Simulation summary

| formula | case | theory | remark | lg of the substrate-to-substrate uptake rate ratio, W(110) divided by SiO₂, T = 150 °C | lg of the substrate-to-substrate uptake rate ratio, W(110) divided by SiO₂, T = 250 °C | lg of the substrate-to-substrate uptake rate ratio, W(110) divided by SiO₂, T = 350 °C |
|---|---|---|---|---|---|---|
| clean tungsten (110) versus OH-terminated amorphous SiO₂ (4.1 OH/nm²) | initial uptake of (cyclopentadienyl)tris(dimethylamido)hafnium after the inhibitor butanoic acid (100 Pa; a layer with a one-molecule gap in each cell wherever it stays), precursor pressure of 10 Pa | transition-state theory on optB88-vdW//r²SCAN+rVV10 (no better than guessing on published processes) | r2SCAN+rVV10 missed its lab check on sticking probabilities; first steps on ideal surfaces, not a film's selectivity; one patch of a glass that a learned potential made; the slab has a lower form; this approach missed its lab check on selectivity; uptake on SiO2 is rough; uptake on W(110) is rough | -0.6 | -2.5 | -3.8 |